## monoclinic VTaC2(100) surface (C2/m, #12), film 6.5 angstroms in thickness
PET-MAD-S 1.6 (machine-learned potential) results
surface energy σ: 1.6 J/m^2

## hexagonal Nb4AgSnC2(11-20) surface (P-6m2, #187), film 4.8 angstroms in thickness
LDA results
remark: doubtful: it includes the strain energy of another functional's geometry
surface energy σ: 2.5 J/m^2

## trigonal ordered AlAs0.5Sb0.5(11-20) surface (P3m1, #156), film 4.2 angstroms in thickness
vdW-DF3-opt1 results
remark: doubtful: it includes the strain energy of another functional's geometry
surface energy σ: 0.6 J/m^2

## trigonal CoPt(10-10) surface (P-3m1, #164), film 4.6 angstroms in thickness
PBEsol results
remark: doubtful: the cells may differ in a second way, such as a distortion that only some of them made, so their differences needn't come from the stated change
surface energy σ: 2.0 J/m^2